Computed values

ordered Zr$_{0.25}$Ti$_{0.75}$O$_{2}$ (P2), pressure: 10 GPa
functional: MACE-MPA-0 (machine-learned potential)
remark: without LO-TO splitting
ω$_{max}$(Γ): 812 cm^-1

C$_{2}$SiZr (P3m1), +2% biaxial strain parallel to (0001)
functional: DFT-HSE06
calculated E$_{g}$^dir: 1.534 eV